First-principles data

Within DFT (r2SCAN), WPd$_{14}$Cu in P4/mmm is found to have a mean Bader charge on tungsten atoms of 1.24 e, a mean Bader charge on palladium atoms of -0.11 e and a mean Bader charge on copper atoms of 0.32 e.
Rb3CrF7 in P4/mbm was studied in r2SCAN+U, where its mean Bader charge on rubidium atoms equals 0.92 e, its mean Bader charge on chromium atoms equals 2.32 e and its mean Bader charge on fluorine atoms equals -0.72 e.
K$_{2}$Se$_{2}$ in P$\bar{6}$2m was studied in r2SCAN+rVV10, where its mean Bader charge on potassium atoms equals 0.80 e and its mean Bader charge on selenium atoms equals -0.80 e.
Within r2SCAN+rVV10, AgBSe$_{2}$ in Cm is found to have a mean Bader charge on silver atoms of 0.36 e, a mean Bader charge on boron atoms of 0.83 e and a mean Bader charge on selenium atoms of -0.60 e.
Within DFT (r2SCAN), Nb$_{4}$GaSi in P4/mcc is found to have a mean Bader charge on niobium atoms of 0.60 e, a mean Bader charge on gallium atoms of -1.08 e and a mean Bader charge on silicon atoms of -1.32 e.
Within DFT (r2SCAN), Ca5Zn4Ge in P4/mmm is found to have a mean Bader charge on calcium atoms of 1.30 e, a mean Bader charge on zinc atoms of -1.24 e and a mean Bader charge on germanium atoms of -1.53 e.
Within r2SCAN+rVV10, SrSnSb in P4/nmm is found to have a mean Bader charge on strontium atoms of 1.41 e, a mean Bader charge on tin atoms of -0.10 e and a mean Bader charge on antimony atoms of -1.31 e.
Within DFT (r2SCAN), Th2Ru6C5 in P4/mbm is found to have a mean Bader charge on thorium atoms of 2.04 e, a mean Bader charge on ruthenium atoms of 0.02 e and a mean Bader charge on carbon atoms of -0.84 e.
Ag$_{2}$Au$_{8}$Ge in P4/mmm was studied in DFT (r2SCAN), where its mean Bader charge on silver atoms equals 0.29 e, its mean Bader charge on gold atoms equals -0.15 e and its mean Bader charge on germanium atoms equals 0.60 e.
Mg$_{3}$In$_{4}$Ga$_{2}$ in C2/c was studied in DFT (r2SCAN), where its mean Bader charge on magnesium atoms equals 1.43 e, its mean Bader charge on indium atoms equals -0.60 e and its mean Bader charge on gallium atoms equals -0.95 e.
Within r2SCAN+U, CuNiFe$_{4}$O$_{8}$ in C2/m is found to have a mean Bader charge on copper atoms of 1.22 e, a mean Bader charge on nickel atoms of 1.33 e, a mean Bader charge on iron atoms of 1.87 e and a mean Bader charge on oxygen atoms of -1.26 e.
La$_{2}$H$_{4}$Se in R$\bar{3}$m was studied in DFT (r2SCAN), where its mean Bader charge on lanthanum atoms equals 1.87 e, its mean Bader charge on hydrogen atoms equals -0.63 e and its mean Bader charge on selenium atoms equals -1.22 e.
Sr$_{4}$CeTh$_{3}$P$_{8}$ in R$\bar{3}$m was studied in r2SCAN+rVV10, where its mean Bader charge on strontium atoms equals 1.44 e, its mean Bader charge on cerium atoms equals 1.75 e, its mean Bader charge on thorium atoms equals 2.09 e and its mean Bader charge on phosphorus atoms equals -1.72 e.
Within DFT (r2SCAN), NdCd in Pm$\bar{3}$m is found to have a mean Bader charge on neodymium atoms of 1.15 e and a mean Bader charge on cadmium atoms of -1.15 e.
Within DFT (r2SCAN), ErTaO4 in C2/c is found to have a mean Bader charge on erbium atoms of 2.27 e, a mean Bader charge on tantalum atoms of 2.96 e and a mean Bader charge on oxygen atoms of -1.31 e.
Within DFT (r2SCAN), MoIn$_{4}$ in Im$\bar{3}$m is found to have a mean Bader charge on molybdenum atoms of -0.09 e and a mean Bader charge on indium atoms of 0.02 e.
Within r2SCAN+rVV10, ScH$_{2}$Cl$_{3}$ in P6$_{3}$/mmc is found to have a mean Bader charge on scandium atoms of 2.00 e, a mean Bader charge on hydrogen atoms of 0.00 e and a mean Bader charge on chlorine atoms of -0.67 e.
Within r2SCAN+rVV10, EuY2Te4 in P2/m is found to have a mean Bader charge on europium atoms of 1.42 e, a mean Bader charge on yttrium atoms of 1.86 e and a mean Bader charge on tellurium atoms of -1.28 e.
C$_{7}$H$_{7}$NO$_{5}$S in P$\bar{1}$ was studied in r2SCAN+rVV10, where its mean Bader charge on carbon atoms equals 0.07 e, its mean Bader charge on hydrogen atoms equals 0.13 e, its mean Bader charge on oxygen atoms equals -0.99 e, its mean Bader charge on nitrogen atoms equals 0.37 e and its mean Bader charge on sulfur atoms equals 3.19 e.
RbTlSr2I6 in R3 was studied in r2SCAN+rVV10, where its mean Bader charge on rubidium atoms equals 0.84 e, its mean Bader charge on thallium atoms equals 0.63 e, its mean Bader charge on strontium atoms equals 1.55 e and its mean Bader charge on iodine atoms equals -0.76 e.
MnAs$_{2}$O$_{6}$ in P$\bar{3}$1m was studied in r2SCAN+U, where its mean Bader charge on manganese atoms equals 1.64 e, its mean Bader charge on arsenic atoms equals 2.88 e and its mean Bader charge on oxygen atoms equals -1.23 e.
Within r2SCAN+rVV10, C$_{20}$H$_{24}$CdCl$_{2}$N$_{4}$O$_{10}$ in P$\bar{1}$ is found to have a mean Bader charge on nitrogen atoms of -1.31 e, a mean Bader charge on hydrogen atoms of 0.09 e, a mean Bader charge on cadmium atoms of 1.36 e, a mean Bader charge on carbon atoms of 0.30 e, a mean Bader charge on oxygen atoms of -1.08 e and a mean Bader charge on chlorine atoms of 3.29 e.
Within r2SCAN+rVV10, Mo$_{2}$Te$_{3}$Se in Pm is found to have a mean Bader charge on molybdenum atoms of 0.75 e, a mean Bader charge on tellurium atoms of -0.31 e and a mean Bader charge on selenium atoms of -0.59 e.
Within r2SCAN+rVV10, Cs$_{5}$RbBi$_{2}$ in P$\bar{6}$m2 is found to have a mean Bader charge on cesium atoms of 0.62 e, a mean Bader charge on rubidium atoms of 0.66 e and a mean Bader charge on bismuth atoms of -1.87 e.